Calculated properties

According to r2SCAN+U shifted to the HSE06 gap, SnV2P3O12 (C2) has a long-wavelength limit of the optical refractive index n∞ of 1.93, a high-frequency dielectric constant of 3.71, a RI at 589 nm of 2.17, a Δn (long-wavelength limit) of 0.108, a birefringence value (Δn) at λ = 589 nm of 0.209 and a direct absorption edge (α = 1 μm⁻¹) of 1.99 eV. At the r2SCAN+rVV10 shifted to the HSE06 gap level, AgRb6Cl5 (C2/m) shows a long-wavelength limit of the optical refractive index n∞ of 1.70, a high-frequency dielectric constant of 2.88, a RI at 589 nm of 1.78, a Δn (long-wavelength limit) of 0.002, a birefringence value (Δn) at λ = 589 nm of 0.005 and an Abbe coefficient of 8.9. At the r2SCAN+rVV10 shifted to the HSE06 gap level, SrBaOTe (Cmcm) shows a long-wavelength limit of the optical refractive index n∞ of 2.17, a high-frequency dielectric constant of 4.69, a RI at 589 nm of 2.28, a Δn (long-wavelength limit) of 0.039, a birefringence value (Δn) at λ = 589 nm of 0.058 and an Abbe coefficient of 13. According to r2SCAN+rVV10 shifted to the HSE06 gap, Sb2TeSe2 (Pnma) has a long-wavelength limit of the optical refractive index n∞ of 5.51, a high-frequency dielectric constant of 30.4, a RI at 589 nm of 3.69, a Δn (long-wavelength limit) of 3.275, a birefringence value (Δn) at λ = 589 nm of 1.585 and a direct absorption edge (α = 1 μm⁻¹) of 0.55 eV. At the r2SCAN+rVV10 shifted to the HSE06 gap level, Cs2HF (R-3m) shows a long-wavelength limit of the optical refractive index n∞ of 1.62, a high-frequency dielectric constant of 2.63, a RI at 589 nm of 1.65, a Δn (long-wavelength limit) of 0.005, a birefringence value (Δn) at λ = 589 nm of 0.005 and an Abbe coefficient of 30. At the r2SCAN+rVV10 shifted to the HSE06 gap level, HgIn2Se3S (P1) shows a long-wavelength limit of the optical refractive index n∞ of 2.67, a high-frequency dielectric constant of 7.15, a RI at 589 nm of 2.98, a Δn (long-wavelength limit) of 0.062, a birefringence value (Δn) at λ = 589 nm of 0.070 and a direct absorption edge (α = 1 μm⁻¹) of 1.62 eV. At the r2SCAN shifted to the HSE06 gap level, CaRhTeO6 (P312) shows a long-wavelength limit of the optical refractive index n∞ of 2.26, a high-frequency dielectric constant of 5.12, a RI at 589 nm of 2.11, a Δn (long-wavelength limit) of 0.409, a birefringence value (Δn) at λ = 589 nm of 1.688 and a direct absorption edge (α = 1 μm⁻¹) of 1.76 eV. At the r2SCAN shifted to the HSE06 gap level, Ta2CuO6 (Pmmm) shows a long-wavelength limit of the optical refractive index n∞ of 2.15, a high-frequency dielectric constant of 4.61, a RI at 589 nm of 2.21, a Δn (long-wavelength limit) of 0.053, a birefringence value (Δn) at λ = 589 nm of 0.059 and an Abbe coefficient of 26. At the r2SCAN shifted to the HSE06 gap level, PdLi2Rb3F9 (P-3m1) shows a long-wavelength limit of the optical refractive index n∞ of 1.57, a high-frequency dielectric constant of 2.46, a RI at 589 nm of 1.59, a Δn (long-wavelength limit) of 0.015, a birefringence value (Δn) at λ = 589 nm of 0.020 and an Abbe coefficient of 32. At the r2SCAN+rVV10 shifted to the HSE06 gap level, C14H15ClN4O (P-1) shows a long-wavelength limit of the optical refractive index n∞ of 1.79, a high-frequency dielectric constant of 3.19, a RI at 589 nm of 1.84, a Δn (long-wavelength limit) of 0.273, a birefringence value (Δn) at λ = 589 nm of 0.325 and an Abbe coefficient of 18. At the r2SCAN+rVV10 shifted to the HSE06 gap level, NbAgBa3S6 (R-3c) shows a long-wavelength limit of the optical refractive index n∞ of 2.78, a high-frequency dielectric constant of 7.74, a RI at 589 nm of 3.51, a Δn (long-wavelength limit) of 0.249, a birefringence value (Δn) at λ = 589 nm of 0.143 and a direct absorption edge (α = 1 μm⁻¹) of 1.60 eV. According to r2SCAN shifted to the HSE06 gap, Al2Mg5Ca6Si11O36 (P1) has a long-wavelength limit of the optical refractive index n∞ of 1.66, a high-frequency dielectric constant of 2.77, a RI at 589 nm of 1.68, a Δn (long-wavelength limit) of 0.029, a birefringence value (Δn) at λ = 589 nm of 0.030 and an Abbe coefficient of 75. According to r2SCAN+rVV10 shifted to the HSE06 gap, RuI3Br (P21/m) has a long-wavelength limit of the optical refractive index n∞ of 3.61, a high-frequency dielectric constant of 13.0, a RI at 589 nm of 2.52, a Δn (long-wavelength limit) of 0.455, a birefringence value (Δn) at λ = 589 nm of 0.551 and a direct absorption edge (α = 1 μm⁻¹) of 1.00 eV. At the r2SCAN shifted to the HSE06 gap level, CsNaB2F8 (R-3) shows a long-wavelength limit of the optical refractive index n∞ of 1.35, a high-frequency dielectric constant of 1.82, a RI at 589 nm of 1.35, a Δn (long-wavelength limit) of 0.003, a birefringence value (Δn) at λ = 589 nm of 0.003 and an Abbe coefficient of 130. According to r2SCAN+rVV10 shifted to the HSE06 gap, Al2MgSe2S2 (R-3m) has a long-wavelength limit of the optical refractive index n∞ of 2.25, a high-frequency dielectric constant of 5.06, a RI at 589 nm of 2.34, a Δn (long-wavelength limit) of 0.009, a birefringence value (Δn) at λ = 589 nm of 0.011 and an Abbe coefficient of 20. At the r2SCAN+U shifted to the HSE06 gap level, CoAgFr2F6 (Immm) shows a long-wavelength limit of the optical refractive index n∞ of 1.72, a high-frequency dielectric constant of 2.96, a RI at 589 nm of 1.78, a Δn (long-wavelength limit) of 0.020, a birefringence value (Δn) at λ = 589 nm of 0.061 and an Abbe coefficient of 9.9. At the r2SCAN shifted to the HSE06 gap level, KMg3PdAs3O12 (C2/c) shows a long-wavelength limit of the optical refractive index n∞ of 1.77, a high-frequency dielectric constant of 3.12, a RI at 589 nm of 1.79, a Δn (long-wavelength limit) of 0.107, a birefringence value (Δn) at λ = 589 nm of 0.119 and an Abbe coefficient of 41. At the r2SCAN+U shifted to the HSE06 gap level, Li7Co3Mn2O12 (C2/m) shows a long-wavelength limit of the optical refractive index n∞ of 2.21, a high-frequency dielectric constant of 4.88, a RI at 589 nm of 2.30, a Δn (long-wavelength limit) of 0.173, a birefringence value (Δn) at λ = 589 nm of 0.196 and an Abbe coefficient of 18. According to r2SCAN+rVV10 shifted to the HSE06 gap, TaF5 (Pnma) has a long-wavelength limit of the optical refractive index n∞ of 1.50, a high-frequency dielectric constant of 2.25, a RI at 589 nm of 1.51, a Δn (long-wavelength limit) of 0.050, a birefringence value (Δn) at λ = 589 nm of 0.053 and an Abbe coefficient of 66. At the r2SCAN+rVV10 shifted to the HSE06 gap level, GdK3P2 (Ibam) shows a long-wavelength limit of the optical refractive index n∞ of 2.31, a high-frequency dielectric constant of 5.36, a RI at 589 nm of 2.75, a Δn (long-wavelength limit) of 0.185, a birefringence value (Δn) at λ = 589 nm of 0.264 and a direct absorption edge (α = 1 μm⁻¹) of 2.16 eV. At the r2SCAN+U shifted to the HSE06 gap level, γ-MnO2H (P21/c) shows a long-wavelength limit of the optical refractive index n∞ of 2.10, a high-frequency dielectric constant of 4.39, a RI at 589 nm of 2.18, a Δn (long-wavelength limit) of 0.258, a birefringence value (Δn) at λ = 589 nm of 0.283 and an Abbe coefficient of 16. In the lab, it shows a refractive index of 2.25 (manganite, at 589 nm) and a size of the birefringence of 0.29 (manganite, single crystal, at 589 nm). At the r2SCAN shifted to the HSE06 gap level, Li4AsF (Cmc21) shows a long-wavelength limit of the optical refractive index n∞ of 2.29, a high-frequency dielectric constant of 5.26, a RI at 589 nm of 2.47, a Δn (long-wavelength limit) of 0.048, a birefringence value (Δn) at λ = 589 nm of 0.070 and an Abbe coefficient of 9.4. At the r2SCAN+U shifted to the HSE06 gap level, Mn4MgSi8O22 (P1) shows a long-wavelength limit of the optical refractive index n∞ of 1.72, a high-frequency dielectric constant of 2.96, a RI at 589 nm of 1.96, a Δn (long-wavelength limit) of 0.180, a birefringence value (Δn) at λ = 589 nm of 0.691 and a direct absorption edge (α = 1 μm⁻¹) of 2.17 eV. At the r2SCAN shifted to the HSE06 gap level, ScAgCa2Se4 (P2/m) shows a long-wavelength limit of the optical refractive index n∞ of 2.57, a high-frequency dielectric constant of 6.62, a RI at 589 nm of 2.85, a Δn (long-wavelength limit) of 0.122, a birefringence value (Δn) at λ = 589 nm of 0.254 and a direct absorption edge (α = 1 μm⁻¹) of 2.41 eV.